DFT results

r2SCAN+rVV10 predicts that the reaction Si-O + NH3 → Si-NH2 + H-O of one molecule with one Si-O bond in amorphous phase of CaMgSi₂O₆ (at one 1.62 Å bond picked for a low transition state, with the attacked Si bonded to 4 O, and the leaving O to 1 Si, 2 Mg and 1 Ca at angles of 77°, 96° and 147° to the bond, at the transition state) (remark: a learned potential made the glass; other bonds change too; the highest of 3 saddles; the attacked bond doesn't fully break) has a Bader charge of the attacked Si of 3.19 e, a Bader charge of the leaving O of -1.55 e, a Bader charge of the molecule's N of -1.43 e and a Bader charge of the transferred H of 0.67 e.
r2SCAN+rVV10 predicts that the reaction Si-O + HCl → Si-Cl + H-O of one molecule with one Si-O bond in densified amorphous SiO₂ network (transition-state structure at one low-product-energy Si–O bond of 1.65 Å, attacked Si with 4 O neighbours, leaving O with 2 Si neighbours, bond angle 123° to it at the leaving O) (remark: the glass is a bond-switching model) has a Bader charge of the attacked Si of 3.22 e, a Bader charge of the leaving O of -1.57 e, a Bader charge of the molecule's Cl of -0.52 e and a Bader charge of the transferred H of 0.50 e.
r2SCAN+rVV10 predicts that the reaction Si-O + H2O → Si-OH + H-O of one molecule with one Si-O bond in amorphous phase of TiSi₂O₆ (at a representative 1.61 Å Si–O bond, attacked Si coordinated by 4 O, leaving O by 2 Si, Si–O–Si angle 134°, before adsorption of the molecule) (remark: a learned potential made the glass) has a Bader charge of the attacked Si of 3.25 e and a Bader charge of the leaving O of -1.62 e.
r2SCAN+rVV10 gives the reaction Si-O + HF → Si-F + H-O of one molecule with one Si-O bond in amorphous phase of Na₂Si₂O₅ (one 1.67 Å bond taken as typical, in a 128° Si–O–Si linkage with 4 O on the attacked Si and 2 Si on the leaving-group O, on reaching the transition state) (remark: a learned potential made the glass; other bonds change too; the highest of 2 saddles) a Bader charge of the attacked Si of 3.23 e, a Bader charge of the leaving O of -1.48 e, a Bader charge of the molecule's F of -0.88 e and a Bader charge of the transferred H of 0.65 e.
r2SCAN+rVV10 predicts that the reaction Si-O + HCl → Si-Cl + H-O of one molecule with one Si-O bond in amorphous phase of La₂Si₂O₇ (representative Si–O bond of 1.69 Å, attacked Si 4-coordinated by O, leaving O bonded to 2 Si and 1 La at 90° and 135° to the bond, reactant complex with the molecule alongside) (remark: a learned potential made the glass; other bonds change too) has a Bader charge of the attacked Si of 3.21 e, a Bader charge of the leaving O of -1.62 e, a Bader charge of the molecule's Cl of -0.45 e and a Bader charge of the transferred H of 0.42 e.
r2SCAN+rVV10 gives the reaction Si-O + HBr → Si-Br + H-O of one molecule with one Si-O bond in borophosphosilicate glass with three B and two P to 14 Si (modelled as Si28B6P4O75) (at one 1.63 Å bond picked as typical, with the attacked Si bonded to 4 O, and the leaving O to 2 Si at an angle of 141° to the bond, before the molecule comes) (remark: the glass is a bond-switching model) a Bader charge of the attacked Si of 3.27 e and a Bader charge of the leaving O of -1.64 e.
r2SCAN+rVV10 predicts that the reaction Si-N + CH3OH → Si-OCH3 + H-N of one molecule with one Si-N bond in amorphous SiBCN network in which 8% of the atoms are hydrogen (simulation cell Si₂₈B₂₄N₅₄C₈H₁₀) (product, from one representative scissile bond (1.75 Å) with the attacked Si centre bound to 4 N and the leaving-group N bound to 3 Si at 99° and 125° to the scissile bond) (remark: the glass is a bond-switching model; other bonds change too; the attacked bond doesn't fully break) has a Bader charge of the attacked Si of 3.10 e, a Bader charge of the leaving N of -1.95 e, a Bader charge of the molecule's O of -1.39 e and a Bader charge of the transferred H of 0.35 e.
r2SCAN+rVV10 gives the reaction Si-CH3 + HBr → Si-Br + CH4 of one molecule with one Si-CH3 bond in porous carbon-doped oxide (SiCOH) with a methyl-to-silicon ratio of 2:3 (Si₂₇C₁₈O₄₅H₅₄ supercell) (at one 1.84 Å bond picked for a low product, with the attacked Si bonded to 3 O and 1 C, and the leaving C to 3 H and 1 Si at angles of 110°, 111° and 111° to the bond, at the transition state) (remark: the glass is a bond-switching model) a Bader charge of the attacked Si of 3.17 e, a Bader charge of the leaving C of -0.22 e, a Bader charge of the molecule's Br of -0.74 e and a Bader charge of the transferred H of -0.09 e.